DFT results

reaction MoH(Cp)* → MoH* + (Cp)* on Si-terminated Mo5Si3(110); rev-vdW-DF2 (remark: the saddle has no imaginary mode on a rigid slab); Mo–C distance in the transition state, breaking bond: 3.66 angstrom; total net Bader charge of the adsorbed species in the TS geometry: -0.55 e; zero-point energy correction to the forward activation energy: -0.08 eV
amorphous-phase SrTiO3, reaction Sr-O + H2 → Sr-H + H-O of one molecule with one Sr-O bond, at one 2.59 Å bond picked as typical, with the attacked Sr bonded to 7 O, and the leaving O to 1 Ti and 3 Sr at angles of 89°, 97° and 110° to the bond; transition-state theory on r2SCAN+rVV10 (remark: not checked against measurements; a learned potential made the glass; other bonds change too; the search is unsure in glasses with a metal; reducing the cations instead may be far more favourable; the attacked bond doesn't fully break; no tunnelling or back reaction); log10 of the first-order rate constant in s⁻¹ at 400 °C for a molecule adjacent to the bond: 6.8; lg r at 400 °C (reaction frequency r per bond in s⁻¹, gas uptake equilibrated at 1 bar): -3.7; log10 of the first-order rate constant in s⁻¹ at 900 °C for a molecule adjacent to the bond: 9.2; lg r at 900 °C (reaction frequency r per bond in s⁻¹, gas uptake equilibrated at 1 bar): 0.7
HfO2 [Pca21], F on O's site next to Si on Hf's site, charge 0, spin 1/2, on the O site with 3 Hf at a mean 2.10 Å, about C1 symmetry, nucleus: O with 1 Si at 1.70 Å and 2 Hf at 2.10 to 2.23 Å, 1.7 Å from the atom with the most spin; DFT-HSE06 (remark: this charge is never the stable one; the electron may be partly the host's own); p contribution to the site's PAW-sphere spin magnetisation: 0.027 electrons
gas-phase reaction TiBr2Cl2 + HCl → TiBrCl3 + HBr; ωB97M-V//ωB97X-D3(BJ) (remark: this method missed its lab check on activation energies); enthalpy of the singlet transition state relative to the separated reactants at 298 K: 59.2 kJ/mol
CH3CCH on Si/Ti-terminated Ti5Si3(0001); detailed balance with unit sticking on r2SCAN+rVV10//rev-vdW-DF2 (remark: the same calculation in rev-vdW-DF2 missed its lab check on binding energies; run without spin, with rev-vdW-DF2's change with spin added; the program warned about an electronic state); log10(kd/s⁻¹) for desorption at 200 °C: -29.9; log10(kd/s⁻¹) for desorption at 300 °C: -21.6; log10(kd/s⁻¹) for desorption at 400 °C: -15.7
low-density non-crystalline InGaZnO4 (mass density 5.24 g/cm³), In atom (neighbours O at 2.07, 2.08, 2.09, 2.24 and 2.25 Å; nearest metal Zn at 3.13 Å; 4.28 Å from the defect) at an O vacancy holding one H (charge 0; as H on metal; the missing O was bonded to 2 In and 2 Zn; nearest metals In at 2.0 Å, Zn at 2.2 Å, Zn at 2.2 Å, In at 2.2 Å and Ga at 2.7 Å); HSE06 on r2SCAN geometries (remark: not checked against measurements; a learned potential made the glass; it may ionize in a larger cell; this method's Ga and In couplings were 30 to 70% too small in two measured radicals; the isotropic part lacks core polarization; this form is never the stable one in HSE06); A_iso(¹¹⁵In): 151 MHz; principal value of A(¹¹⁵In) with the smallest magnitude: 145 MHz; middle eigenvalue of the In-115 hyperfine matrix (ordered by magnitude): 146 MHz; ¹¹⁵In hyperfine coupling tensor principal component (largest in magnitude): 161 MHz
2H-MoS2 [P63/mmc, No. 194], N atom occupying a S lattice site neighboring a C atom occupying a S lattice site, 2H polytype, at the measured lattice, charge -1, C3v symmetry, local vibrational mode: the 2nd highest of 4, shared by the defect's C and N; DFT-r2SCAN; kinetic energy distribution (KED) fraction for the C atom in the defect: 0.54; kinetic energy distribution (KED) fraction for the N atom in the defect: 0.39; higher of the kinetic energy distribution (KED) fractions for the 2 molybdenum atoms 2.02 Å from the defect's carbon: 0.03; lower of the kinetic energy distribution (KED) fractions for the 2 molybdenum atoms 2.02 Å from the defect's carbon: 0.03; angle of the mode eigenvector to the crystallographic c axis at the defect's carbon atom: 8 deg
wurtzite AlN, N monovacancy neighboring a Zr atom occupying an Al lattice site, charge 0, spin 1, about Cs symmetry, nucleus: Al with 3 N at 1.90 to 1.92 Å, 2.93 Å from the atom with the most spin, mean of 2 alike; DFT-HSE06 (remark: the isotropic part lacks core polarization); isotropic component of the aluminum-27 hyperfine interaction: 81.8 MHz; axial part b of the aluminum-27 hyperfine interaction (A∥ = A_iso + 2b): 7.69 MHz
breaking of the Si-N bond in a cluster model of SiCN, SiF3-N(CH3)SiH3, on reaction with OH⁻ in the aqueous phase, 3 further explicit waters, etchant at 1 mol/L, associative path; B3LYP-D4/C-PCM (remark: this method missed its lab check; ωB97M-V's Si-N barriers are far below those from measured etch rates); Gibbs energy change at 25 °C on going from the structure at the foot of the ωB97M-V barrier to the one at its top: 42.7 kJ/mol
borosilicate glass with a 4:15 molar ratio of boron to silicon (model composition Si30B8O72), reaction Si-O + NH3 → Si-NH2 + H-O of one molecule with one Si-O bond, at one 1.63 Å bond picked for a low transition state and for a low product, with the attacked Si bonded to 4 O, and the leaving O to 1 B and 1 Si at an angle of 137° to the bond; rev-vdW-DF2 on r2SCAN+rVV10 geometries (remark: barely checked against measurements; the glass is a bond-switching model; probably about 0.2 eV too low, to judge by coupled cluster on molecules); transition-state energy relative to the gas-phase molecule and pristine glass: 0.35 eV; Ea (from the molecule's lowest state next to the bond): 0.55 eV
gaseous In2(C2H6NO)2(Et)4 in the saturated vapor over solid In2(C2H6NO)2(Et)4 (C2H6NO has SMILES NCC[O-]), molecular crystal, space group P21/c, 2 formula units per primitive cell, hypothetical packing copied from the Al analogue; r2SCAN-D4//rev-vdW-DF2 (remark: the same calculation in rev-vdW-DF2 missed its lab check on differences between like compounds; melting and decomposition are ignored; this method overstates metal-organics' vapor pressures, on average over tenfold); mole fraction at T(P_vap = 1 Torr): 1
zero-bias MIM junction of FE Hf0.5Zr0.5O2(001) (Pca2_1) with Mo(110) on both sides, 8 cation planes thick, ordered alloy, bcc Mo strained to fit the film, abrupt single-domain model, polarization counted from cubic fluorite, with Zr in place of all the outermost cations at its top interface, polarized toward the top interface; r2SCAN+rVV10 (remark: not checked against measurements); zero-field OOP polarization of the mid-film geometry (ref. cubic fluorite): 59.3 μC cm⁻²; electric displacement field at the center of the film: 60.6 μC cm⁻²; out-of-plane strain at the film centre with respect to bulk constrained to the same in-plane lattice: -0.3 %; average out-of-plane polar displacement of cations relative to anions in the bulk: 0.29 angstrom
hydrogenated amorphous silicon carbide (SiC:H) with 42% H (modelled as Si40C44H60), reaction Si-CH3 + H2S → Si-SH + CH4 of one molecule with one Si-CH3 bond, at one 1.89 Å bond picked as typical, with the attacked Si bonded to 4 C, and the leaving C to 3 H and 1 Si at angles of 111°, 111° and 112° to the bond, with the molecule beside it, before it reacts; r2SCAN+rVV10 (remark: the glass is a bond-switching model); distance between the attacked Si and the leaving C: 1.88 angstrom; r(Si_attacked–S_molecule): 4.02 angstrom; distance of the transferred hydrogen atom from the molecule's sulfur atom: 1.34 angstrom; separation between the departing carbon and the hydrogen being transferred: 2.79 angstrom
3C-SiC [F-43m], B on Si's site; DFT-HSE06 (remark: not checked against measurements); emission bandwidth at 300 K for electron capture by a center of charge 0: 0.62 eV
reaction RuH(PF3)2* → RuH(PF3)* + PF3* on Ru/Si-terminated CsCl-type RuSi(110) precovered with 12.3 Si per nm², 0.97 nm² cell; r2SCAN+rVV10//rev-vdW-DF2 (remark: the same calculation in rev-vdW-DF2 missed its lab check on clean surfaces' barriers; the surface itself rearranges); energy barrier for the surface reaction from the adsorbed initial state: 1.24 eV; reverse barrier height, Eb,rev, from products at infinite separation on the surface: 0.95 eV; ETS(covered) − ETS(clean), both relative to the gas phase: -0.53 eV
B1 MgO, Mg monovacancy, net spin 4 μB at charge +2 and 3 μB at charge +1; HISS (remark: the spin is unsure); total mass-weighted distortion ΔQ (+2/+1): 1.60 amu^½ Å; largest atomic displacement between the +2 and +1 charge states: 0.15 angstrom